DFT results

PBE run on PtAuIn2Ge2 (space group R-3m), +1.6% uniaxial strain along [11-20] finished: density of states within about 0.2 eV of the Fermi level = 0.399 states/eV per atom, energy relative to the unstrained cell = 0.646 meV/atom, uniaxial stress, positive in tension = 0.599 GPa
LDA run on B2 platinum manganese (space group Pm-3m, cubic) (remark: not the ground state; doubtful) finished: density of states within about 0.2 eV of the Fermi level = 0.778 states/eV per atom, mean Fermi velocity = 3.954 10⁵ m/s, spin polarisation near the Fermi level = -50.99 %
PBEsol run on Co1 Fe2 Pd1 (space group P4/mmm, tetragonal), +1.5% shear strain between [100] and [001] finished: density of states within about 0.2 eV of the Fermi level = 0.971 states/eV per atom, mean Fermi velocity = 3.577 10⁵ m/s, spin polarisation near the Fermi level = -64.64 %, largest spin moment on one atom = 2.709 μB, energy relative to the unstrained cell = 1.069 meV/atom, shear stress = 1.856 GPa
PBE run on hafnium(III) nitride (space group Fm-3m, cubic), on the lattice of TiN finished: density of states within about 0.2 eV of the Fermi level = 0.251 states/eV per atom, mean Fermi velocity = 12.45 10⁵ m/s
PBE run on Ba1 Si3 Zn4 (space group P4/mmm, tetragonal) finished: density of states within about 0.2 eV of the Fermi level = 0.229 states/eV per atom
PBEsol+SOC run on ZrMoSeSTe2 (space group P3m1), on the lattice of WMoSeSTe2 finished: density of states within about 0.2 eV of the Fermi level = 0.558 states/eV per atom
GFN1-xTB (tight binding) run on ordered TiS0.5Se1.5 (space group P3m1, trigonal) (remark: doubtful: it relaxed to a cell whose proportions differ from the given one's by over 8%) finished: density of states within about 0.2 eV of the Fermi level = 0.714 states/eV per atom
MS2 run on As2 Co2 K1 (space group I4/mmm, tetragonal) finished: density of states within about 0.2 eV of the Fermi level = 0.342 states/eV per atom
PBE run on N3 Ta1 Ti1 W1 (space group P-6, hexagonal) (remark: doubtful) finished: density of states within about 0.2 eV of the Fermi level = 0.126 states/eV per atom
PBEsol run on TiMoN2 (space group P63/mmc) finished: density of states within about 0.2 eV of the Fermi level = 0.390 states/eV per atom
PBE run on C2 Mo1 (space group P6_222, hexagonal) finished: density of states within about 0.2 eV of the Fermi level = 0.355 states/eV per atom
LAK run on L12 VRh3, +2.4% uniaxial strain along [001] finished: density of states within about 0.2 eV of the Fermi level = 0.544 states/eV per atom, mean Fermi velocity = 5.122 10⁵ m/s